DFT results

Crystal	Symmetry	Method	Remark	Result
PbSnO3/CaSnO3 on KTaO3(001)	-	a dielectric-dependent hybrid+SOC	-	hole barrier from the first layer into the second 1.17 eV; calculated first layer's gap 3.18 eV; calculated second layer's gap 4.83 eV
Os/amorphous ZrO₂ interface	-	DFT (r2SCAN)	a learned potential made the glass; this method failed a lab check: effective work function on HfO₂	effective work function 4.46 eV
Fm-3m TiC(100) on Cmc21 MoP2(010)	-	r2SCAN+rVV10	-	work of separation 1.67 J/m²; shortest distance across 1.77 Å; contact potential -0.346 eV
AlN (112̄0) (P6₃mc) covered by Cr₂AlC (0001) (P6₃/mmc)	-	r2SCAN+rVV10	-	shortest distance across 2.01 Å; interface dipole 0.536 eV
Pt (100) (Fm3̄m)/Bi₂GeO₅ (110) (Cmc2₁) Schottky contact	-	r2SCAN+rVV10 with HSE06 band edges	this method failed a lab check: a barrier's change between two metals on one substrate	electron barrier 1.86 eV; hole barrier 1.67 eV
Nb₂GaN (niobium gallium nitride)	P6₃/mmc	DFT (r2SCAN)	-	net moment 0.00 μB/atom
NdRhO₃ (001) (Pnma)/BaTiO₃ (010) (Amm2) heterojunction	-	r2SCAN+rVV10 with HSE06 band edges	4f levels left out	valence offset (film less substrate) 1.58 eV; conduction offset (film less substrate) 0.324 eV
In₀.₄₃₇₅Ga₀.₅₆₂₅As₀.₆₂₅P₀.₃₇₅/InₓAl₁₋ₓP (x = 0.5) heterostructure, (001) orientation, at the in-plane lattice constant of GaAs	-	HSE06+SOC	-	electron barrier from the first layer into the second 0.295 eV; hole barrier from the first layer into the second 0.704 eV; calculated first layer's gap 1.20 eV; calculated second layer's gap 2.20 eV
CuAlS₂ (110) (I4̄2d) covered by Y₂O₃ (110) (Ia3̄)	-	r2SCAN+rVV10	-	work of separation 1.79 J/m²; shortest distance across 1.76 Å; interface dipole -3.32 eV
X1 oxyorthosilicate-type La₂SiO₅ (1̄01)/Pt (001) interface	-	r2SCAN+rVV10 with HSE06 band edges	-	electron barrier 3.63 eV
V₅B₆ (vanadium boride)	Amm2	DFT (r2SCAN)	-	shear modulus 253 GPa; Young's modulus 589 GPa
TaSi2 on BP(110)	-	DFT (r2SCAN)	-	interface energy 2.25 J/m²
KF (100) (Fm3̄m)/Cu₃TaS₄ (110) (P4̄3m) heterojunction, coincidence cell 2	-	r2SCAN+rVV10 with HSE06 band edges	-	valence offset (film less substrate) -4.14 eV; conduction offset (film less substrate) 1.41 eV
ZnP₂ (001) (P4₃2₁2) covered by Sr₃GeO (010) (Pnma)	-	r2SCAN+rVV10	-	work of separation 1.18 J/m²; shortest distance across 1.94 Å; interface dipole -1.98 eV
AlInP₂ (100) (P4̄m2) [zincblende (110)] covered by ScAlO₃ (100) (Pnma)	-	r2SCAN+rVV10	-	work of separation 1.23 J/m²; shortest distance across 1.75 Å; interface dipole -0.692 eV
NaCl (100) (Fm3̄m)/GeTe (100) (Fm3̄m) heterojunction	-	r2SCAN+rVV10 with HSE06 band edges	-	valence offset (film less substrate) -3.52 eV; conduction offset (film less substrate) 2.89 eV